First-principles data

orthorhombic In₃GaAl₂Sb₃As₃ in Pmm2 ((1,1) superlattice) was studied in PBEsol, where its density ρ equals 5.137 g/cm³, its average nearest-neighbour interatomic distance equals 2.584 Å, its lattice parameter a equals 4.291 Å, its b lattice parameter equals 4.345 Å, its c-axis lattice parameter equals 18.34 Å and its mean bond length at the Sb site for 4-fold coordination equals 2.713 Å. trigonal LiScSeS in P3m1 ((4,4) superlattice) was studied in PBEsol, where its density ρ equals 3.069 g/cm³, its average nearest-neighbour interatomic distance equals 2.513 Å, its lattice parameter a equals 4.458 Å, its c-axis lattice parameter equals 20.49 Å, its mean bond length at the S site for 5-fold coordination equals 2.537 Å and its mean bond length at the Se site for 5-fold coordination equals 2.601 Å.